Simulation summary

r2SCAN+D3(BJ)-ATM predicts that KNaTl2O2 [Cm] has an enthalpy of formation of -1.09 eV atom⁻¹.

DFT-LDA gives Mg5CdO6 [P-3m1] (remark: doubtful: it includes the strain energy of another functional's geometry) an enthalpy of formation of -2.74 eV atom⁻¹.